Computed values

* Sn substituting for Al at the Σ3 (111)[1-10] symmetric tilt grain boundary in RuAl with the CsCl structure, substituting on the most open Al site, one solute atom per 0.62 nm²: r2SCAN (remark: not checked against measurements) E_seg vs. substitutional solute in bulk RuAl (E_seg < 0: segregation favored) -0.29 eV
* substitutional Si on Ru sites at the RuAl(110)/O-terminated α-quartz SiO2(0001) coincidence interface, substituting on the most open Ru site, one solute atom per 1.26 nm², matched at 10:6 surface cells, rotated by 0°, SiO2 strained by 1.1% and -1%: r2SCAN (remark: not checked against measurements; an idealized interface, with no sites tried inside the SiO2; the partner has distorted; may not be fully relaxed; the host has moments that may be an artifact; the interface was relaxed in a higher electronic state) E_seg vs. substitutional solute in bulk RuAl (E_seg < 0: segregation favored) -2.71 eV